crystal & symmetry & theory & minimum direct energy gap less the fundamental gap with the dielectric-dependent hybrid DD-r²SCANH [eV] \\
\hline
Y$_2$O$_2$(O$_2$) & P3$_1$21 & DD-r²SCANH with spin-orbit coupling & 0.18 \\
NaCdZnAlS4 & I-4 & DD-r²SCANH with spin-orbit coupling & 0.00 \\
yttrium bismuth hafnium oxide (YBiHf$_2$O$_8$) & P1 & DD-r²SCANH with spin-orbit coupling & 0.00 \\
c-boron nitride & - & DD-r²SCANH & 4.89 \\
boron carbide (B$_4$C) & P2$_1$/m & DD-r²SCANH & 0.32 \\
Y$_3$CuGeS$_7$ & P6$_3$ & DD-r²SCANH with spin-orbit coupling & 0.00 \\